formula	space group	functional	net magnetic moment μ [μB/atom]
Ta5Nb5Mo2	C2/m	DFT-r2SCAN	0.00